DFT results

- Ga2Al3Ge3Te4 in Pmn21, #31: r²SCAN+rVV10 exfoliation energy per unit area 16.8 meV Å⁻²
- Si(SO4)2 in R-3, #148: r²SCAN+D4 exfoliation energy per unit area 11.9 meV Å⁻²
- NaOH in Cmc21, #36: r²SCAN+rVV10 exfoliation energy per unit area 26.1 meV Å⁻²
- YCCl in C2/m: r²SCAN+rVV10 exfoliation energy per unit area 13.5 meV Å⁻²